First-principles data

| crystal | symmetry | system | theory | result |
|---|---|---|---|---|
| InCl3 | - | ultrathin sheet | HSE06 | computed E_gap 5.4 eV |
| C9H5N | No. 2 | - | B3LYP | computed Eg^dir 4.329 eV |